1. cubic perovskite rubidium lead trichloride (space group Pm-3m, cubic): HSE06 hybrid DFT density 3.621 g/cm³, mean distance to the nearest neighbour 3.074 Å, lattice constant a 5.677 Å, shortest distance from Pb to another atom 2.839 Å
2. LuTi2Ir2 (space group I4/mmm, tetragonal): r2SCAN meta-GGA density 11.54 g/cm³, mean distance to the nearest neighbour 2.668 Å, lattice constant a 4.196 Å, lattice constant c 10.70 Å, mean distance from the Lu site to its 16 nearest neighbours 3.313 Å
3. Zr7TaSi8 (space group Cm, monoclinic): r2SCAN meta-GGA density 6.270 g/cm³, mean distance to the nearest neighbour 2.577 Å, lattice constant a 10.55 Å, lattice constant b 7.571 Å, lattice constant c 6.927 Å, β of the conventional cell 90.31 °
4. Nb4Ru4CN3 (space group P-1, triclinic): r2SCAN meta-GGA density 9.539 g/cm³, mean distance to the nearest neighbour 2.085 Å, lattice constant a 6.078 Å, lattice constant b 6.078 Å, lattice constant c 8.387 Å